Computed values

NaAgI6 (#2); PET-OMAD-S (machine-learned potential) (remark: without LO-TO splitting); highest zone-center phonon frequency: 191 cm⁻¹
Re4Fe2CoNi3 (#99); MACE-MPA-0 (machine-learned potential) (remark: without LO-TO splitting); highest zone-center phonon frequency: 249 cm⁻¹
Ni7Ge (P-6m2); DFT (PBEsol) (remark: without LO-TO splitting); highest zone-center phonon frequency: 304 cm⁻¹
CsKPdSi2 (#187); vdW-DF-C09 (remark: without LO-TO splitting); highest zone-center phonon frequency: 655 cm⁻¹
AuZn2 (#71); optB88-vdW (remark: doubtful: it relaxed to a cell whose proportions differ from the given one's by over 8%; without LO-TO splitting); highest zone-center phonon frequency: 211 cm⁻¹
Zn2Hf2GeO8 (#12); MACE-MPA-0+D3(BJ) (machine-learned potential) (remark: without LO-TO splitting); highest zone-center phonon frequency: 684 cm⁻¹
ZnGa2AsPO7 (#146); SevenNet-0+D3(BJ) (machine-learned potential) (remark: without LO-TO splitting); highest zone-center phonon frequency: 890 cm⁻¹
Ru5CoAl4 (#123); PET-OMat-S (machine-learned potential) (remark: without LO-TO splitting); highest zone-center phonon frequency: 317 cm⁻¹
CaCoNi2Ga4 (R-3m); MACE-MPA-0 (machine-learned potential) (remark: without LO-TO splitting); highest zone-center phonon frequency: 206 cm⁻¹
rock-salt TlCl (#225), (110) plane strained biaxially by +2%; DFT (PBEsol) (remark: without LO-TO splitting); highest zone-center phonon frequency: 78 cm⁻¹ [experiment: unstrained TlCl (Pm-3m): zone-centre TO phonon = 63 cm⁻¹ (infrared reflectivity oscillator fit)]
SrClI (#12); rev-vdW-DF2 (remark: without LO-TO splitting); highest zone-center phonon frequency: 197 cm⁻¹
V2AgO6 (#2); PET-OMat-S (machine-learned potential) (remark: without LO-TO splitting); highest zone-center phonon frequency: 901 cm⁻¹
VFe2Pd6 (#69); DFT (PBEsol) (remark: doubtful; without LO-TO splitting); highest zone-center phonon frequency: 269 cm⁻¹
Mn2CoN (#187); SevenNet-0 (machine-learned potential) (remark: without LO-TO splitting); highest zone-center phonon frequency: 608 cm⁻¹
Ta8Ru3Cu (#123); DFT (PBEsol) (remark: without LO-TO splitting); highest zone-center phonon frequency: 202 cm⁻¹
Lu2Ni3MnGe4 (#115); MACE-MPA-0 (machine-learned potential) (remark: without LO-TO splitting); highest zone-center phonon frequency: 265 cm⁻¹
Pd4AuCuSn4 (#6); PET-OMat-S (machine-learned potential) (remark: without LO-TO splitting); highest zone-center phonon frequency: 211 cm⁻¹
Mg4La4CdHg3In4 (#215); DFT (PBEsol) (remark: without LO-TO splitting); highest zone-center phonon frequency: 180 cm⁻¹
Zr2N2O (I4/mmm); DFT (PBEsol) (remark: without LO-TO splitting); highest zone-center phonon frequency: 757 cm⁻¹
HfMnIrGe (F-43m); DFT (PBEsol) (remark: without LO-TO splitting); highest zone-center phonon frequency: 229 cm⁻¹
YZn2Al (#194); DFT (PBEsol) (remark: without LO-TO splitting); highest zone-center phonon frequency: 282 cm⁻¹
K2CdPb (#63); optB88-vdW (remark: without LO-TO splitting); highest zone-center phonon frequency: 156 cm⁻¹
NbTi2O6 (#162); MACE-MPA-0 (machine-learned potential) (remark: without LO-TO splitting); highest zone-center phonon frequency: 574 cm⁻¹
PbSrSc4O8 (#162); MACE-MPA-0 (machine-learned potential) (remark: without LO-TO splitting); highest zone-center phonon frequency: 781 cm⁻¹
AgGaSnSe4 (Imma); PET-OMat-S (machine-learned potential) (remark: without LO-TO splitting); highest zone-center phonon frequency: 215 cm⁻¹
CsAsH (#12); DFT (PBEsol) (remark: without LO-TO splitting); highest zone-center phonon frequency: 1945 cm⁻¹
Ta4RhFe3 (#123); DFT (PBEsol) (remark: without LO-TO splitting); highest zone-center phonon frequency: 204 cm⁻¹
Sc3Ir2Ag3 (#189); DFT (PBEsol) (remark: without LO-TO splitting); highest zone-center phonon frequency: 276 cm⁻¹
LaInSe3 (R3m); rev-vdW-DF2 (remark: without LO-TO splitting); highest zone-center phonon frequency: 223 cm⁻¹
Y5Ti3Sb8 (#166); MACE-MPA-0 (machine-learned potential) (remark: without LO-TO splitting); highest zone-center phonon frequency: 202 cm⁻¹
Mo2CrPtN (P4/mmm); MACE-MPA-0 (machine-learned potential) (remark: without LO-TO splitting); highest zone-center phonon frequency: 498 cm⁻¹
Li4UO5 (#87); hybrid DFT (HSE06) (remark: without LO-TO splitting); highest zone-center phonon frequency: 753 cm⁻¹